Simulation summary

[HSE06] InGa2Al2P5 in Cm: calculated E_gap = 2.20 eV
[PBEsol] CdPb3S2Se2 in R-3m, (10-10) face, 3.6 Å thick layer (remark: doubtful: the gap is so narrow that the bands may be crossed or inverted): calculated E_gap = 0.02 eV
[HISS] Ru6WTa5 in Immm: calculated E_gap = 0.00 eV
[HSE06] Pd3Tl2Se2 in R-3m: calculated E_gap = 0.00 eV
[LDA] L12 Pt3Ti, (311) face, 7.1 Å thick layer: calculated E_gap = 0.00 eV
[HSE06] CsBH4, (001)-oriented film, roughly 14 angstroms thick, using the ordered phase's crystallographic axes, outermost hydrogen atoms replaced by chlorine: calculated E_gap = 2.56 eV
[HSE06+D3(BJ)] Bi2SSeTe in C2/m: calculated E_gap = 0.58 eV
[r²SCAN+SOC] Mo4V in R-3m, (0001) face, 13.4 Å thick layer: calculated E_gap = 0.00 eV